* trigonal potassium niobium chloride (K2NbCl6) (space group P-3m1, #164): r2SCAN+D3(BJ) cell parameter a 6.855 Å, lattice parameter c 5.687 Å